triclinic Sr$_{8}$Si$_{3}$GeO$_{16}$ in P1, No. 1
functional: GGA-PBEsol
energy of mixing from Sr2SiO4 and Sr2GeO4 in the P21/c structure: 2.842 meV/atom